| Crystal | Space group | System | Functional | Result |
|---|---|---|---|---|
| ordered Sc₀.₇₅In₀.₂₅N | Pm-3m | - | HSE12s | calculated VBM–CBM gap 1.54 eV |
| Ru₂NiAl₃ | P-3m1 | - | HSE06 | cell volume per atom 12.6 Å³ per atom |
| LiLa₂AuO₂Te₂ | P-4m2 | - | r²SCAN+D4 | total (electronic + ionic) dielectric constant 19.8 |
| TaNb2Co2Mo | Cmmm | on the lattice of TaNb2W2Mo | HSE06 | N(E) within ~0.2 eV of EF 0.534 states/eV per atom; spin polarization around the Fermi energy -4.81 %; max. atomic spin moment ms 2.154 Bohr magnetons |